DFT results

compound, space group, case, method, remark, result
BaGeAsP, "I2₁2₁2₁, No. 24", -, MACE-MPA-0 (machine-learned potential), -, B0 44 GPa
Sr-Pd-Bi compound SrPd₄Bi₂, "I4/mcm, No. 140", "neutral interstitial H atom, periodic cell with 28 atoms", HSE12s, -, DOS within ~0.4 eV of EF 0.389 states/eV per atom
yttrium zirconium nitride YZr₃N₄, "Pm-3m, No. 221", "Hf at the Zr position, sublattice concentration 1/12", r2SCAN, -, "unit-cell edge length a 4.649 Å; ⟨dNN⟩ (dopant site, 6-fold coordination) 2.284 Å; change in average atomic volume -0.227 %"
Li3BiO4, P2/c, "F substituting for O (6-fold site), 4.17% F", r2SCAN+D3(BJ), -, M_tot per cell 1 Bohr magnetons; largest single-site spin moment (m_max) 0.232 Bohr magnetons
ordered Mg₀.₂₅Cd₀.₅Hg₀.₂₅S, "I-42m, No. 121", "Be at the Mg position, sublattice concentration 1/4", HSE06, -, calculated widest band gap in the vicinity of the Fermi level 2.174 eV; calculated HOMO-LUMO gap 2.174 eV
lanthanum silver fluoride La₂AgF₈, "C2/m, No. 12", -, HSE06, doubtful: it includes the strain energy of another functional's geometry, ΔHf -3.35 eV per atom
HgTeSe2, C2/m, "sheet, 3 layers", r2SCAN+D3(BJ), -, ionization energy 5.16 eV
Zr-Ta-Ru compound ZrTaRu, "I4mm, No. 107", "(100) face, 11.1 Å slab", HSE06, doubtful: it includes the strain energy of another functional's geometry, specific surface energy 2.83 J/m2
Bi₄S₃OTe₂, "C222, No. 21", -, HSE06, doubtful: it includes the strain energy of another functional's geometry, energy relative to the composition-weighted average of Bi₂O₂Te and Bi₂S₂Te in their I4/mmm forms 79.76 meV atom⁻¹
Mg-La-Pt compound Mg₂LaPt₂, "I4/mmm, No. 139", "(100) face, 6.1 Å slab", r2SCAN+SOC, doubtful: it includes the strain energy of another functional's geometry, specific surface energy 1.16 J/m2
AgCu2AsSe3S, Cm, -, OFR2, doubtful: it includes the strain energy of another functional's geometry, energy relative to the composition-weighted average of AgCu₂AsS₄ and AgCu₂AsSe₄ in their I-42m forms 2.037 meV atom⁻¹
magnesium lanthanum nickel arsenide MgLaNi₂As₂, "P-3m1, No. 164", -, EV93, -, DOS within ~0.2 eV of EF 0.512 states/eV per atom
Rb₂TeO₄, "I4/mmm, No. 139", "neutral interstitial F atom, periodic cell with 35 atoms", HSE06, -, calculated widest band gap in the vicinity of the Fermi level 2.499 eV; calculated HOMO-LUMO gap 0.182 eV; M_tot per cell 1 Bohr magnetons; largest single-site spin moment (m_max) 0.204 Bohr magnetons
TiNi4P2, P42/mnm, "(001) surface, 5.3 Å film", r2SCAN+rVV10, -, DOS within ~0.2 eV of EF 0.953 states/eV per atom
Cu2InAlS4, I-42m, "(100) surface, 8.1 Å film", PBEsol, -, specific surface energy 0.90 J/m2
calcium bismuth zirconium oxide CaBi₂ZrO₆, "R3, No. 146", "neutral Zr on the Bi site (site 2 of 2), periodic cell with 30 atoms", WC, "doubtful: differences from other cells or methods may come from unequal k-meshes, smearings or other settings", largest single-site spin moment (m_max) 0.225 Bohr magnetons